{"formula": "AlGeO8Y3", "sg": "Cm", "xc": "optPBE-vdW", "electron effective mass m* [m₀]": 0.49}
{"formula": "C", "sg": "Fd-3m", "case": "+3.38% [001]/[110] shear strain", "xc": "evGW0@r²SCAN", "computed band-gap energy [eV]": 5.66, "measured": "unstrained C (diamond, Fd-3m): band gap 5.4 eV (300 K)"}
{"formula": "Sr2CdI6", "sg": "C2/m", "case": "on the lattice of Sr2MgI6", "xc": "HSE06", "computed minimum direct energy gap [eV]": 3.323}
{"formula": "Te2Zr", "sg": "R-3m", "case": "-0.5% biaxial strain parallel to (0001)", "xc": "rVV10", "density of states within about 0.2 eV of the Fermi energy [states/eV per atom]": 0.311, "average vF [10⁵ m/s]": 4.653, "strain-induced change in total energy [meV/atom]": 0.367, "average of the two in-plane principal stresses (tension taken as positive) [GPa]": -0.337}